Calculated properties

| Crystal | Symmetry | Case | Theory | Remark | Formation energy [eV] |
|---|---|---|---|---|---|
| trigonal Mn3 Ta1 | P3m1 | neutral tantalum-on-manganese antisite defect (site 3 of 5), 36-site supercell, μ_Ta at the Ta-rich limit | PET-OMat-S (machine-learned potential) | not the ground state | 0.69 |
| hexagonal Br3 Ni1 Rb1 | P6_3/mmc | neutral fluorine interstitial defect, vs. pure elements, 30 atoms/cell | DFT-r2SCAN | not the ground state | -0.36 |
| monoclinic S1 Se5 Sn2 Zr1 | Cm | neutral sulfur-on-tin antisite defect (next to 2 S and 4 Se), vs. pure elements, 27 atoms/cell | HSE06+D3(BJ) | doubtful: it includes the strain energy of another functional's geometry | 2.66 |
| tetragonal Ge4 Ta1 Zr5 | P4/m | neutral zirconium-site vacancy (6-fold site), vs. pure elements, 30 atoms/cell | DFT-PBEsol | - | 3.93 |
| RhPdCu6 | P4/mmm | neutral Rh-on-Pd antisite, 32-atom cell, from the pure elements | DFT-HSE06 | doubtful: it includes the strain energy of another functional's geometry | 0.82 |
| hexagonal Al1 As1 Ca1 O1 | P6_3mc | neutral argon interstitial defect, vs. pure elements, 32 atoms/cell | DFT-PBEsol | - | 3.63 |
| SrAs2S4 | P1 | neutral S vacancy (site 3 of 4), 35-atom cell, from the pure elements | AM05 | doubtful: it includes the strain energy of another functional's geometry | 0.47 |
| monoclinic Ag1 Au2 Pd6 | C2/m | neutral gold-site vacancy, vs. pure elements, 36 atoms/cell | optB88-vdW | doubtful: it includes the strain energy of another functional's geometry | 1.32 |
| hexagonal Ga1 Ir3 Y2 | P6_3/mmc | neutral iridium-site vacancy, vs. pure elements, 36 atoms/cell | DFT-HSE06 | doubtful: it includes the strain energy of another functional's geometry | 2.44 |
| trigonal Nb2 Pt3 S8 Se2 | P-3m1 | neutral sulfur-on-niobium antisite defect, vs. pure elements, 45 atoms/cell | rMS-RPBEl | doubtful: it includes the strain energy of another functional's geometry | 4.10 |
| orthorhombic Al1 In3 N2 P2 | Amm2 | neutral aluminum-site vacancy, vs. pure elements, 32 atoms/cell | r²SCAN+D3(BJ) | - | 3.86 |
| orthorhombic Bi1 Ca1 Na3 Sb2 Sr2 | Amm2 | neutral bismuth-site vacancy, vs. pure elements, 36 atoms/cell | DFT-HSE06 | doubtful: it includes the strain energy of another functional's geometry | 3.16 |
| tetragonal Ga4 Nb2 Ti1 | I4/mmm | neutral titanium-site vacancy, vs. pure elements, 28 atoms/cell | SOGGA | doubtful: it includes the strain energy of another functional's geometry | 2.60 |
| monoclinic Co2 Ni4 Pt3 | C2/m | neutral platinum-site vacancy (next to 3 Co, 7 Ni and 2 Pt), vs. pure elements, 36 atoms/cell | MACE-MPA-0 (machine-learned potential) | - | 1.90 |
| tetragonal Se4 Sn1 Zn2 | P-42m | neutral zinc-site vacancy, vs. pure elements, 28 atoms/cell | DFT-r2SCAN | - | 3.17 |
| trigonal F6 Na2 Ti1 | P-31m | neutral native sodium interstitial, vs. pure elements, 27 atoms/cell | SevenNet-l3i5 (machine-learned potential) | - | -1.22 |